First-principles data

We ran r2SCAN on SrCuZnGe2 [I-4m2] and found that its ε2 at 0.5 eV excluding the intraband (Drude) term is 12, its ε2 at 0.75 eV excluding the intraband (Drude) term is 15, its ε2 at 1 eV excluding the intraband (Drude) term is 9.7, its ε2 at 1.25 eV excluding the intraband (Drude) term is 9.6, its ε2 at 1.5 eV excluding the intraband (Drude) term is 19 and its ε2 at 2 eV excluding the intraband (Drude) term is 15.
We ran r2SCAN on CsCl-type MgTl and found that its ε2 at 0.5 eV excluding the intraband (Drude) term is 132, its ε2 at 0.75 eV excluding the intraband (Drude) term is 30, its ε2 at 1 eV excluding the intraband (Drude) term is 11, its ε2 at 1.25 eV excluding the intraband (Drude) term is 5.3, its ε2 at 1.5 eV excluding the intraband (Drude) term is 3.0 and its ε2 at 2 eV excluding the intraband (Drude) term is 1.2.
We ran r2SCAN on CaY2Pd3 [P4/mmm] and found that its ε2 at 3 eV excluding the intraband (Drude) term is 5.3 and its ε2 at 5 eV excluding the intraband (Drude) term is 8.6.
When BaPd2As2 [P2_1/m] is calculated with r2SCAN, the ε2 at 3 eV excluding the intraband (Drude) term is 5.6 and the ε2 at 5 eV excluding the intraband (Drude) term is 7.3.
We ran r2SCAN on Hf4InSiC2 [P-6m2] and found that its ε2 at 0.5 eV excluding the intraband (Drude) term is 42, its ε2 at 0.75 eV excluding the intraband (Drude) term is 29, its ε2 at 1 eV excluding the intraband (Drude) term is 29, its ε2 at 1.25 eV excluding the intraband (Drude) term is 27, its ε2 at 1.5 eV excluding the intraband (Drude) term is 24 and its ε2 at 2 eV excluding the intraband (Drude) term is 19.
We ran r2SCAN on Sr2PdPt [Fm-3m] and found that its ε2 at 3 eV excluding the intraband (Drude) term is 7.3 and its ε2 at 5 eV excluding the intraband (Drude) term is 3.5.
When CaPdAg2 [Cmcm] is calculated with r2SCAN, the ε2 at 0.5 eV excluding the intraband (Drude) term is 54, the ε2 at 0.75 eV excluding the intraband (Drude) term is 41, the ε2 at 1 eV excluding the intraband (Drude) term is 36, the ε2 at 1.25 eV excluding the intraband (Drude) term is 21, the ε2 at 1.5 eV excluding the intraband (Drude) term is 14 and the ε2 at 2 eV excluding the intraband (Drude) term is 8.7.
When LaRhZn [Pnma] is calculated with r2SCAN, the ε2 at 3 eV excluding the intraband (Drude) term is 15 and the ε2 at 5 eV excluding the intraband (Drude) term is 8.0.
We ran r2SCAN on barium monofluoride [R-3m] and found that its ε2 at 0.5 eV excluding the intraband (Drude) term is 27, its ε2 at 0.75 eV excluding the intraband (Drude) term is 17, its ε2 at 1 eV excluding the intraband (Drude) term is 11, its ε2 at 1.25 eV excluding the intraband (Drude) term is 9.0, its ε2 at 1.5 eV excluding the intraband (Drude) term is 8.9 and its ε2 at 2 eV excluding the intraband (Drude) term is 6.0.
When Ba2In2Sn7 [C2/m] is calculated with r2SCAN, the ε2 at 3 eV excluding the intraband (Drude) term is 15 and the ε2 at 5 eV excluding the intraband (Drude) term is 4.9.
We ran r2SCAN on TaZnGaAl [I-4m2] and found that its ε2 at 3 eV excluding the intraband (Drude) term is 21 and its ε2 at 5 eV excluding the intraband (Drude) term is 18.
We ran r2SCAN on Pd3Zn [Pm-3m] and found that its ε2 at 0.5 eV excluding the intraband (Drude) term is 80, its ε2 at 0.75 eV excluding the intraband (Drude) term is 59, its ε2 at 1 eV excluding the intraband (Drude) term is 23, its ε2 at 1.25 eV excluding the intraband (Drude) term is 17, its ε2 at 1.5 eV excluding the intraband (Drude) term is 17 and its ε2 at 2 eV excluding the intraband (Drude) term is 18.
We ran r2SCAN on PtGa [Pnma] and found that its ε2 at 0.5 eV excluding the intraband (Drude) term is 25, its ε2 at 0.75 eV excluding the intraband (Drude) term is 14, its ε2 at 1 eV excluding the intraband (Drude) term is 14, its ε2 at 1.25 eV excluding the intraband (Drude) term is 11, its ε2 at 1.5 eV excluding the intraband (Drude) term is 11 and its ε2 at 2 eV excluding the intraband (Drude) term is 15.
We ran r2SCAN on Ni5Cu [P4/mmm] and found that its ε2 at 0.5 eV excluding the intraband (Drude) term is 67, its ε2 at 0.75 eV excluding the intraband (Drude) term is 39, its ε2 at 1 eV excluding the intraband (Drude) term is 31, its ε2 at 1.25 eV excluding the intraband (Drude) term is 31, its ε2 at 1.5 eV excluding the intraband (Drude) term is 27 and its ε2 at 2 eV excluding the intraband (Drude) term is 19.
We ran r2SCAN on Y6CuAg5 [Immm] and found that its ε2 at 0.5 eV excluding the intraband (Drude) term is 55, its ε2 at 0.75 eV excluding the intraband (Drude) term is 52, its ε2 at 1 eV excluding the intraband (Drude) term is 25, its ε2 at 1.25 eV excluding the intraband (Drude) term is 10, its ε2 at 1.5 eV excluding the intraband (Drude) term is 6.5 and its ε2 at 2 eV excluding the intraband (Drude) term is 5.9.
We ran r²SCAN+rVV10 on AuSn4As3 [R3m] and found that its ε2 at 3 eV excluding the intraband (Drude) term is 12 and its ε2 at 5 eV excluding the intraband (Drude) term is 8.8.
When CaCo2Ga [R-3m] is calculated with r2SCAN, the ε2 at 0.5 eV excluding the intraband (Drude) term is 2.2, the ε2 at 0.75 eV excluding the intraband (Drude) term is 5.2, the ε2 at 1 eV excluding the intraband (Drude) term is 11, the ε2 at 1.25 eV excluding the intraband (Drude) term is 20, the ε2 at 1.5 eV excluding the intraband (Drude) term is 23 and the ε2 at 2 eV excluding the intraband (Drude) term is 12.
When Mg2Cu2Ga3 [C2/m] is calculated with r2SCAN, the ε2 at 0.5 eV excluding the intraband (Drude) term is 47, the ε2 at 0.75 eV excluding the intraband (Drude) term is 57, the ε2 at 1 eV excluding the intraband (Drude) term is 44, the ε2 at 1.25 eV excluding the intraband (Drude) term is 33, the ε2 at 1.5 eV excluding the intraband (Drude) term is 27 and the ε2 at 2 eV excluding the intraband (Drude) term is 27.
We ran r2SCAN on Pd3Ga [Cmcm] and found that its ε2 at 3 eV excluding the intraband (Drude) term is 9.8 and its ε2 at 5 eV excluding the intraband (Drude) term is 5.5.
When MnAuAl2 [P4/mmm] is calculated with r2SCAN, the ε2 at 0.5 eV excluding the intraband (Drude) term is 65, the ε2 at 0.75 eV excluding the intraband (Drude) term is 58, the ε2 at 1 eV excluding the intraband (Drude) term is 52, the ε2 at 1.25 eV excluding the intraband (Drude) term is 39, the ε2 at 1.5 eV excluding the intraband (Drude) term is 29 and the ε2 at 2 eV excluding the intraband (Drude) term is 24.
When SrPd [Cmcm] is calculated with r2SCAN, the ε2 at 0.5 eV excluding the intraband (Drude) term is 35, the ε2 at 0.75 eV excluding the intraband (Drude) term is 30, the ε2 at 1 eV excluding the intraband (Drude) term is 29, the ε2 at 1.25 eV excluding the intraband (Drude) term is 25, the ε2 at 1.5 eV excluding the intraband (Drude) term is 16 and the ε2 at 2 eV excluding the intraband (Drude) term is 10.
When Ba3Ca2Mg7 [R-3m] is calculated with r2SCAN, the ε2 at 0.5 eV excluding the intraband (Drude) term is 97, the ε2 at 0.75 eV excluding the intraband (Drude) term is 53, the ε2 at 1 eV excluding the intraband (Drude) term is 32, the ε2 at 1.25 eV excluding the intraband (Drude) term is 18, the ε2 at 1.5 eV excluding the intraband (Drude) term is 12 and the ε2 at 2 eV excluding the intraband (Drude) term is 9.1.
We ran r2SCAN on V5Co [Cmmm] and found that its ε2 at 3 eV excluding the intraband (Drude) term is 24 and its ε2 at 5 eV excluding the intraband (Drude) term is 9.0.
When Pd4CuAgAu2 [P4/mmm] is calculated with r2SCAN, the ε2 at 3 eV excluding the intraband (Drude) term is 11 and the ε2 at 5 eV excluding the intraband (Drude) term is 5.2.